Calculated properties

| formula | system | functional | remark | energy change on moving the solute from a substitutional site in bulk Cu to the most stable segregation site [eV] |
|---|---|---|---|---|
| Si at the Σ9 (114)[1-10] symmetric tilt grain boundary in fcc Cu | one solute atom per 1.08 nm² | PBEsol | the same calculation in r2SCAN missed its lab check | -0.12 |